DFT results

Calculations on the reaction HCOOH* → HCO* + OH* on Ru(0001) precovered with 1.3 PhEt per nm² (1.59 nm² cell, PhEt: ethylbenzene) with harmonic transition-state theory on RPBE//rev-vdW-DF2 yield a lg(k_fwd/s⁻¹) at 200 °C of 6.9, a lg(k_fwd/s⁻¹) at 300 °C of 7.8 and a lg(k_fwd/s⁻¹) at 400 °C of 8.5. With harmonic transition-state theory on RPBE//rev-vdW-DF2, we obtain for the surface reaction SiOC(CH3)(CHC(CH3)(O))(ads) → acac(ads) + Si(ads) on Mo(321) (acac: acetylacetonate) a lg(k_fwd/s⁻¹) at 200 °C of 12.8, a lg(k_fwd/s⁻¹) at 300 °C of 12.7, a lg(k_fwd/s⁻¹) at 400 °C of 12.7 and a lg(k_rev/s⁻¹) at 300 °C, site-normalised, unit coverages of 7.6. With harmonic transition-state theory on r²SCAN+rVV10//rev-vdW-DF2, we obtain for the decomposition of surface-bound CH3OH to surface-bound CH2OH and hydrogen adatom on Rh(111) (remark: the same calculation in rev-vdW-DF2 missed its lab check on barriers; the slab's lower magnetic state isn't used) a lg(k_fwd/s⁻¹) at 200 °C of 6.8, a lg(k_fwd/s⁻¹) at 300 °C of 7.7, a lg(k_fwd/s⁻¹) at 400 °C of 8.4, a lg(k_rev/s⁻¹) at 300 °C, site-normalised, unit coverages of 5.8 and a log10 of the reactive sticking coefficient at 300 °C of -1.5.